- SbI3 [P6_3], uniaxial [11-20] strain of -3.6%: DFT-LDA (remark: doubtful) mean electron effective mass 0.48 m_e
- Sc2O2Te [I4/mmm]: SevenNet-0 (machine-learned potential) shear modulus (Hill average) 30.47 GPa, Young's modulus (Hill average) 80.30 GPa, elastic constant C11 158.8 GPa, elastic constant C12 81.62 GPa, elastic constant C13 34.20 GPa, elastic constant C33 90.71 GPa
- yttrium palladium silicide YPd2Si2 [I4/mmm]: DFT (PBE) density of states within about 0.2 eV of the Fermi level 0.481 states/eV per atom
- potassium tin arsenide K5SnAs3 [P2_1/c], +0.5% (001) biaxial strain: DFT (PBEsol) hole mass (harmonic mean over directions) 0.383 m_e
- magnesium titanium chromium oxide MgTi2CrO6 [P1]: PBE+U formation energy -3.12 eV/atom
- Ga8P5As3 [Pm], +1.5% (100) biaxial strain: revPBE volume 23.2 Å³/atom
- RuCo2Cu intermetallic [C2/m], uniaxial [010] strain of +2.4%: DFT (PBEsol) (remark: not the ground state) longest distance from Ru to its first shell of neighbours 2.590 Å, mean transverse strain -0.854 %
- strontium titanium oxide SrTiO3 [P4/mbm], +0.8% (110) biaxial strain: DFT (PBEsol) energy relative to the unstrained cell 1.626 meV/atom, mean in-plane stress, positive in tension 2.996 GPa
- copper niobium oxide CuNbO3 [R-3c], uniaxial [1-100] strain of -3.6%: DFT-LDA (remark: doubtful: the gap is so narrow that the bands may be inverted) hole mass (harmonic mean over directions) 1.626 m_e
- SnGeSi14 [P-4m2]: GFN1-xTB (tight binding) shear modulus (Hill average) 41.60 GPa, Young's modulus (Hill average) 106.8 GPa, elastic constant C11 143.0 GPa, elastic constant C12 41.42 GPa, elastic constant C13 61.72 GPa, elastic constant C33 123.1 GPa
- potassium aluminum fluoride KAlF4 [I-4m2], same cell size and shape as KGaF4: DFT (PBEsol) hole mass (harmonic mean over directions) 4.026 m_e
- lanthanum vanadium oxide LaVO3 [Pm-3m]: DFT (PBE) (remark: doubtful) spin polarisation near the Fermi level 25.75 %, largest spin moment on one atom 0.454 μB; vs experiment: LaVO3 (distorted perovskite): ordered moment 1.3 μB (for V, 4.2 K, neutron diffraction)
- calcium lead tin oxide CaPbSn2O6 [Amm2]: vdW-DF (remark: doubtful) hole mass (harmonic mean over directions) 1.832 m_e
- Na3Bi2 intermetallic [C2/c], uniaxial [100] strain of -2.4%: DFT (PBEsol) volume 29.6 Å³/atom
- Co2PdPtNi2 intermetallic [P3m1], uniaxial [0001] strain of -1.6%: DFT (PBEsol) density of states within about 0.2 eV of the Fermi level 1.184 states/eV per atom, spin polarisation near the Fermi level -71.24 %, largest spin moment on one atom 1.854 μB, energy relative to the unstrained cell 3.369 meV/atom, uniaxial stress, positive in tension -5.527 GPa
- CsCl-type TiCu: DFT (PBE) density 6.298 g/cm³, mean distance to the nearest neighbour 2.672 Å, lattice constant a 3.086 Å, mean distance from the Cu site to its 8 nearest neighbours 2.672 Å; vs experiment: TiCu (amorphous): density 6.25 g/cm³